First-principles data

Ca2Mg3Y (space group P4/mmm, tetragonal), (110) surface, 8.1 Å slab / r2SCAN / D(E) averaged from about 0.2 eV below to about 0.2 eV above EF 1.110 states/eV per atom
Ba4As2O (space group I4mm, tetragonal), (100) surface, 5.1 Å slab / r2SCAN / average nearest-neighbor distance ⟨dNN⟩ 2.818 Å / distance between the top and bottom atomic planes of the slab 4.620 Å / smallest interatomic separation 2.529 Å
PbSn2HgTe4 (space group P2/m, monoclinic), neutral Te(Sn) center (site 1 of 2), 32-atom supercell, referenced to the pure elements / PBEsol / defect formation enthalpy ΔHf 0.69 eV
Sc4CoNi3 (space group P4/mmm, tetragonal), (110) surface, 8.8 Å slab / HSE06 (remark: doubtful: it includes the strain energy of another functional's geometry) / specific surface energy 1.55 J/m²
UCoP2 (space group P4/nmm), (100) surface, 7.3 Å film / PBEsol / D(E) averaged from about 0.2 eV below to about 0.2 eV above EF 1.625 states/eV per atom / spin polarization around the Fermi energy 46.92 % / maximum spin magnetic moment on a single atom 1.260 Bohr magnetons
Sc2SbSe (space group P-6m2, hexagonal), (11-20) surface, 3.9 Å slab / LDA / D(E) averaged from about 0.2 eV below to about 0.2 eV above EF 0.691 states/eV per atom
Y4FeZn3 (space group P4/mmm, tetragonal), neutral Zn(Y) center (8-fold site), 32-atom supercell, referenced to the pure elements / LDA (remark: doubtful: it includes the strain energy of another functional's geometry) / defect formation enthalpy ΔHf 1.44 eV
NiCu2Al (space group I4/mmm, tetragonal), (100) surface, 7.0 Å slab / vdW-DF2 / E_vac − EF 4.81 eV
Nb3Zn (space group Pm-3n, cubic), Hg(Zn) center, 1 in every 8 substituted / r2SCAN / substitutional energy 0.33 eV
BaPdAs, (11-20) film, about 9 Å thick, with Pt for the outermost Pd / vdW-DF2 / computed energy band gap 0.00 eV
Fe5CoPt4 (space group Pmmm, orthorhombic) / r2SCAN / vL (polycrystal) 4.743 km/s / polycrystalline transverse sound velocity 2.322 km/s / Debye characteristic temperature from elastic data 326.2 K
CaO2 (space group Immm) / HSE06 / a-axis length 3.971 Å / cell length b 4.212 Å / length of lattice vector c 4.578 Å / density ρ 3.126 g/cm³ / average nearest-neighbor distance ⟨dNN⟩ 1.779 Å / smallest interatomic separation 1.466 Å; vs measured: CaO2 (I4/mmm): density 3.23 g/cm³